First-principles data

* NiPtTi4 in P4/nmm, No. 129, SL with (m, n) = (2, 2): DFT-r2SCAN density 8.110 g/cm³, mean distance to the nearest neighbour 2.670 Å, lattice constant a 3.072 Å, lattice constant c 19.32 Å, mean distance from Ni to its 8 nearest neighbours 2.628 Å, mean distance from Pt to its 8 nearest neighbours 2.715 Å